At the LDA level, the (010) Ti2ZnGe3 surface (Amm2) (7.3 Å thick layer) (remark: doubtful: the cells may differ in a second way, such as a distortion that only some of them made, so their differences needn't come from the stated change) shows an electronic density of states near the Fermi level (within about 0.2 eV) of 0.733 states/eV per atom.

According to HSEsol, the (11-20) Fe2Co surface (P-6m2) (4.9 Å thick layer) has an electronic density of states near the Fermi level (within about 0.2 eV) of 0.226 states/eV per atom, a spin polarization ratio near the Fermi energy of -25.61 % and a maximum local spin moment of 3.299 Bohr magnetons.

At the vdW-DF3-opt2 level, the (110) surface of La2Sb (Pnma) (8.1 Å film) shows an electronic density of states near the Fermi level (within about 0.2 eV) of 1.113 states/eV per atom.

According to LDA, the (11-20) SrCa2Zn2Ga2 surface (R-3m) (9.0 Å thick layer) has an electronic density of states near the Fermi level (within about 0.2 eV) of 0.402 states/eV per atom.

According to r2SCAN, the (110) L21 MnRh2Al surface (6.3 Å thick layer) has an electronic density of states near the Fermi level (within about 0.2 eV) of 0.587 states/eV per atom and a maximum local spin moment of 4.203 Bohr magnetons.

According to r2SCAN, a (100) slab of ScZr2Co (film thickness ~9 Å, plane indexed on the ordered lattice, Fe replacing the outermost Co atoms) has an electronic density of states near the Fermi level (within about 0.2 eV) of 1.062 states/eV per atom, a spin polarization ratio near the Fermi energy of -2.37 % and a maximum local spin moment of 2.841 Bohr magnetons.

At the PBEsol level, the (001) surface of CoSn4 (I41/acd) (5.8 Å film) (remark: doubtful) shows an electronic density of states near the Fermi level (within about 0.2 eV) of 0.752 states/eV per atom.

According to r²SCAN+SOC, the (110) TiTa2Ru4Al surface (P4/mmm) (6.6 Å thick layer) has an electronic density of states near the Fermi level (within about 0.2 eV) of 0.661 states/eV per atom.

According to r²SCAN+D3(BJ), the (010) AgCu5 surface (Amm2) (5.3 Å thick layer) (remark: doubtful) has an electronic density of states near the Fermi level (within about 0.2 eV) of 0.397 states/eV per atom.

According to r²SCAN+SOC, the (110) Ge2SnTe4 surface (C2/m) (3.9 Å thick layer) (remark: doubtful) has an electronic density of states near the Fermi level (within about 0.2 eV) of 0.483 states/eV per atom.

According to r²SCAN+rVV10, the (101) Zr4NiGa surface (P4/mcc) (4.1 Å thick layer) has an electronic density of states near the Fermi level (within about 0.2 eV) of 0.953 states/eV per atom.

At the EV93 level, the (100) NpCu2Ge2 surface (I4/mmm) (8.0 Å thick layer) shows an electronic density of states near the Fermi level (within about 0.2 eV) of 1.005 states/eV per atom, a spin polarization ratio near the Fermi energy of 70.08 % and a maximum local spin moment of 4.175 Bohr magnetons.

At the r²SCAN+rVV10 level, the (110) surface of Mg3Pd3Ga2 (Cmcm) (7.7 Å film) shows an electronic density of states near the Fermi level (within about 0.2 eV) of 0.396 states/eV per atom.

At the r2SCAN level, the (001) Ti2Sn surface (I4/mmm) (9.0 Å thick layer) shows an electronic density of states near the Fermi level (within about 0.2 eV) of 1.876 states/eV per atom.

According to PBEsol, the (110) Pd3CuGa2 surface (P4/mmm) (4.4 Å thick layer) has an electronic density of states near the Fermi level (within about 0.2 eV) of 0.433 states/eV per atom.

According to SG4, the (110) InNiSb surface (F-43m) (10.9 Å thick layer) has an electronic density of states near the Fermi level (within about 0.2 eV) of 0.415 states/eV per atom.

At the r²SCAN+rVV10 level, the (010) LaCoC surface (P2_1/c) (9.3 Å thick layer) shows an electronic density of states near the Fermi level (within about 0.2 eV) of 0.424 states/eV per atom.

According to r2SCAN, a (100) slab of Sr2RhCuO6 (approximately 10 Å thick, with S on the outermost O sites) has an electronic density of states near the Fermi level (within about 0.2 eV) of 0.337 states/eV per atom, a spin polarization ratio near the Fermi energy of -32.30 % and a maximum local spin moment of 1.053 Bohr magnetons.

According to PBEsol, Mn3Ga2Al2 (C2/m) has an electronic density of states near the Fermi level (within about 0.2 eV) of 0.562 states/eV per atom, a spin polarization ratio near the Fermi energy of -20.22 %, a G_Hill of 72.61 GPa, a Hill Young's modulus EH of 184.2 GPa, a maximum local spin moment of 2.476 Bohr magnetons and a Poisson's ratio (Voigt–Reuss–Hill average) of 0.269.

According to vdW-DF2, Nb8Ir (I4/mmm) has an electronic density of states near the Fermi level (within about 0.2 eV) of 0.791 states/eV per atom.

At the HSE12s level, Nb3Al2 (P4/mbm) shows an electronic density of states near the Fermi level (within about 0.2 eV) of 0.308 states/eV per atom.

At the HSE06 level, the (110) SrRh2SiGe surface (P4/nmm) (4.2 Å thick layer) (remark: doubtful) shows an electronic density of states near the Fermi level (within about 0.2 eV) of 0.339 states/eV per atom.

According to r²SCAN+SOC, the (010) TaRh6Pt5 surface (Cmmm) (17.4 Å thick layer) has an electronic density of states near the Fermi level (within about 0.2 eV) of 1.143 states/eV per atom.

At the r²SCAN+rVV10 level, Sr2NiCu (P6_3/mmc) shows an electronic density of states near the Fermi level (within about 0.2 eV) of 0.750 states/eV per atom.